Computed values

gray selenium / perturbation theory for the dielectric response (r2SCAN) / high-frequency dielectric constant ε∞ used in the polaron model: 10.53
sulfur [R-3] / perturbation theory for the dielectric response (r2SCAN) / high-frequency dielectric constant ε∞ used in the polaron model: 5.23